Calculated properties

Formula	Space group	Case	Method	Result
triclinic NiV2O6	-	(110) facet	DFT (r2SCAN)	surface energy σ 0.60 J/m2
MgTi4N5	No. 87	-	DFT (r2SCAN)	300 K resistivity of 8-nm-wide square nanowires from r2SCAN, corrected for spin-orbit interaction where applicable 21.0 μΩ-cm; Drude relaxation time at room temperature (r2SCAN, with any spin-orbit correction) 7.8 fs; Ziman resistivity ρe-ph at T = 77 K (r²SCAN plus SOC correction, if any) 1.50 μΩ-cm; ħω_p (r2SCAN, incl. any SOC correction) 5.09 eV; relative temperature coefficient of the electron-phonon resistivity, d(ln ρ)/dT, at room temperature 0.458 % per K; resistivity along the most resistive direction divided by that along the least resistive (r²SCAN, any spin-orbit correction included) 1.93